DFT results

A (110) slab of FeW3 (#225) (film 8.7 angstroms in thickness) was studied in DFT (PBEsol), where its mean distance to the nearest neighbour equals 2.591 Å, its distance between the film's outermost nuclei equals 6.480 Å and its shortest distance between two atoms equals 2.540 Å.
Within r2SCAN meta-GGA, Sb substituting for Mn (site 2 of 2) in Ca2Mn3O8 (C2/m) (1 in 6) (remark: doubtful: the moment doesn't fit the electron count, so bands are partly filled on this k-mesh) is found to have a computed widest gap near the Fermi level of 1.528 eV and a computed gap between filled and empty levels of 0.000 eV.
The neutral Cs self-interstitial in Cl3CsNi (#194) (supercell of 30 atoms) was studied in DFT (PBEsol), where its net spin moment of the cell equals 11 μB and its largest spin moment on one atom equals 1.398 μB.
A neutral interstitial B atom in NiTi2 (#225) (supercell of 24 atoms) was studied in DFT (PBEsol), where its largest shift of a host atom equals 0.182 Å.
Within PET-MAD-S 1.6 (machine-learned potential), CdF9K3Mg2 (#164) is found to have a shear modulus (Hill average) of 37.73 GPa, a Young's modulus (Hill average) of 96.60 GPa, a highest zone-centre vibration of the computed cell of 556.2 cm⁻¹, an energy of mixing from KMgF3 and KCdF3 in the Pm-3m structure of 0.092 meV/atom, a Poisson's ratio (Hill average) of 0.280 and a longitudinal speed of sound in a polycrystal of 5.860 km/s.
Within r2SCAN meta-GGA, Al2Mg5 (#12) (remark: doubtful: it includes the strain energy of another functional's geometry) is found to have a formation energy of 0.02 eV/atom.
Within r²SCAN+rVV10, GeGa2Sb2Te7 (P3m1) is found to have a lattice constant a of 4.150 Å and a lattice constant c of 23.58 Å.
Within r2SCAN meta-GGA, a (11-20) slab of α-GeTe (film 8.3 angstroms in thickness) is found to have an ionization potential of 4.69 eV.